With HSE06, we obtain for a (100)-oriented PbBa<sub>2</sub>F<sub>6</sub> surface (Immm) (4.3 Å slab) a calculated smallest direct gap of 6.418 eV.

With MS2, we obtain for a (10-10) film of CdSe (about 11 Å thick, with Te for the outermost Se) a calculated smallest direct gap of 0.997 eV.